r2SCAN+rVV10 run on isolated In adatom on Pt(100) finished: d_min(adatom–Pt) at the saddle point of the lowest-energy hopping path = 2.64 Å, adatom height at the transition state of the easiest hop, relative to the clean surface's outermost atom = 2.26 Å, atoms-in-molecules (AIM) charge at the saddle point of the minimum-barrier hop = 0.65 e, adatom local spin magnetic moment, magnitude, by Hirshfeld analysis at the saddle of the minimum-barrier hop = 0.00 μ_B